First-principles data

crystal; space group; case; functional; result
ZnO; Pnma; (001) surface, 10.4 Å film; hybrid DFT (HSE06); specific surface energy 0.58 J/m²
Hg3SSe2; Cm; Zn_Hg center (next to 1 S and 3 Se), 1 of 18 replaced; hybrid DFT (HSE06); substitution energy E_sub -1.11 eV